DFT results

Q: What does PBEsol give for hexagonal cobalt (P63/mmc) (uniaxial deformation normal to the (10-10) planes, Poisson effect suppressed) (remark: not checked against measurements; approximate; only a few wavevectors were tested)?
A: The true stress at the onset of the first instability (elastic) is 31.2 GPa and the engineering strain at which the crystal first becomes unstable in tension is 12.4 %.